Simulation summary

[LAK on r2SCAN geometries] amorphous InGaZnO4 of low density (4.75 g/cm³), O atom (bonded to 2 Ga and 1 Zn; 2.74 Å from the defect) at an O vacancy (charge 0; the missing O was bonded to 2 Ga and 1 Zn; nearest metals Zn at 1.3 Å, Ga at 1.6 Å, Ga at 1.7 Å, Ga at 3.5 Å and In at 3.8 Å) (remark: such values missed their lab check; a learned potential made the glass): ¹⁷O quadrupolar coupling constant C_Q = 4.58 MHz
[HSE06 on r2SCAN geometries] amorphous InGaZnO_x (In/Ga/Zn molar ratio 4/2/3), O atom (bonded to 1 Ga and 2 Zn; 2.71 Å from the defect) at an O vacancy holding one H (charge -1; as H on metal; the missing O was bonded to 2 In and 1 Zn; nearest metals In at 1.7 Å, In at 2.1 Å, Zn at 2.1 Å, In at 3.4 Å and In at 3.5 Å) (remark: such values missed their lab check; a learned potential made the glass; metals trap two of the electrons, and in HSE06 such forms are almost never as stable as charge +1): ¹⁷O quadrupolar coupling constant C_Q = 4.55 MHz
[HSE06 on r2SCAN geometries] non-crystalline In2O3, O atom (bonded to 3 In; 3.97 Å from the defect) at interstitial H (charge -1; as H on metal; nearest metals In at 1.9 Å, In at 1.9 Å, In at 2.6 Å, In at 2.6 Å and In at 3.8 Å) (remark: such values missed their lab check; a learned potential made the glass; usually not the lowest form at this charge): ¹⁷O quadrupolar coupling constant C_Q = 5.50 MHz
[r²SCAN] amorphous InGaZnO_x (In/Ga/Zn molar ratio 2/3/1), O atom (bonded to 2 In and 1 Zn; 3.75 Å from the defect) at interstitial H (charge -1; as a hydroxyl; nearest metals Ga at 2.5 Å, In at 2.5 Å, Ga at 2.6 Å, Ga at 3.0 Å and Ga at 3.0 Å) (remark: such values missed their lab check; a learned potential made the glass; it may ionize in a larger cell; metals trap two of the electrons, and in HSE06 such forms are almost never as stable as charge +1): ¹⁷O quadrupolar coupling constant C_Q = 3.25 MHz, asymmetry parameter η of the electric field gradient tensor = 0.45
[LAK on r2SCAN geometries] amorphous InGaZnO_x (In/Ga/Zn molar ratio 2/2/1), O atom (bonded to 2 In and 1 Ga at 1.91 to 2.11 Å), defect-free quenched configuration #6 (remark: such values missed their lab check; a learned potential made the glass): ¹⁷O quadrupolar coupling constant C_Q = 4.79 MHz
[LAK on r2SCAN geometries] amorphous ternary oxide containing indium and gallium in a mole ratio of 3 to 1, O atom (bonded to 3 In; 1.78 Å from the defect) at interstitial H (charge +1; as a hydroxyl; nearest metals In at 2.5 Å, In at 2.6 Å, In at 2.8 Å, In at 2.9 Å and In at 2.9 Å) (remark: such values missed their lab check; a learned potential made the glass): ¹⁷O quadrupolar coupling constant C_Q = 3.18 MHz
[r2SCAN with semicore states] amorphous InGaZnO_x (In/Ga/Zn molar ratio 4/1/1), O atom (bonded to 4 In at 2.14 to 2.63 Å), defect-free quenched configuration #2 (remark: such values missed their lab check; a learned potential made the glass): ¹⁷O quadrupolar coupling constant C_Q = -1.56 MHz
[r²SCAN] amorphous ternary oxide containing indium and zinc in a mole ratio of 1 to 3, O atom (bonded to 2 In and 2 Zn; 2.89 Å from the defect) at an O vacancy holding one H (charge -1; as H on metal; the missing O was bonded to 2 In and 2 Zn; nearest metals Zn at 1.8 Å, In at 2.0 Å, In at 2.3 Å, Zn at 2.4 Å and Zn at 3.3 Å) (remark: such values missed their lab check; a learned potential made the glass; it may ionize in a larger cell; metals trap two of the electrons, and in HSE06 such forms are almost never as stable as charge +1): ¹⁷O quadrupolar coupling constant C_Q = 2.28 MHz, asymmetry parameter η of the electric field gradient tensor = 0.80
[r²SCAN] amorphous InGaZnO_x (In/Ga/Zn molar ratio 3/1/2), O atom (bonded to 1 In, 1 Ga and 1 Zn at 1.83 to 2.30 Å), defect-free quenched configuration #6 (remark: such values missed their lab check; a learned potential made the glass): ¹⁷O quadrupolar coupling constant C_Q = 2.72 MHz, asymmetry parameter η of the electric field gradient tensor = 0.84
[LAK on r2SCAN geometries] amorphous ternary oxide containing indium and gallium in a mole ratio of 2 to 1, O atom (of a hydroxyl; neighbours In at 2.08 Å (which has 4 O), In at 2.14 Å (6 O); H at 1.025 Å; 1.03 Å from the defect) at an O vacancy holding two H (charge +2; as one H on metal and a hydroxyl; the missing O was bonded to 3 In and 1 Ga; nearest metals In at 2.1 Å, Ga at 2.1 Å, In at 2.4 Å, In at 2.6 Å and In at 3.3 Å) (remark: such values missed their lab check; a learned potential made the glass): ¹⁷O quadrupolar coupling constant C_Q = 5.39 MHz, asymmetry parameter η of the electric field gradient tensor = 0.34
[HSE06 on r2SCAN geometries] amorphous In-Ga-Zn oxide (In:Ga:Zn = 1:3:2), O atom (bonded to 1 In, 1 Ga and 2 Zn at 1.89 to 2.33 Å), defect-free, quenched sample 2 (remark: such values missed their lab check; a learned potential made the glass; the sign means little, as η is near 1): ¹⁷O quadrupolar coupling constant C_Q = -3.84 MHz
[HSE06 on r2SCAN geometries] amorphous In-Ga-Zn oxide (In:Ga:Zn = 3:2:1), O atom (bonded to 1 In, 1 Ga and 1 Zn; 3.27 Å from the defect) at an O vacancy holding two H (charge +2; as one H on metal and a hydroxyl; the missing O was bonded to 2 In and 1 Zn; nearest metals In at 1.9 Å, Zn at 2.3 Å, In at 2.6 Å, Ga at 2.9 Å and Ga at 3.3 Å) (remark: such values missed their lab check; a learned potential made the glass): ¹⁷O quadrupolar coupling constant C_Q = 6.37 MHz